{"compound": "polar orthorhombic (Pca21) HfO2 with Nd on 6.25% of the cation sites and compensating vacancies on 1.56% of the O sites", "system": "Hf30Nd2O63 SQS supercell, one configuration, matched to the polar phase's (111) plane at 0% biaxial strain, own lowest-energy orientation", "method": "r²SCAN+rVV10", "effective coordination number of Nd": 6.5, "mean bond length of Nd [Å]": 2.345, "effective coordination number of Hf": 6.7, "mean bond length of Hf [Å]": 2.130, "effective coordination number of O": 3.3, "mean bond length of O [Å]": 2.134}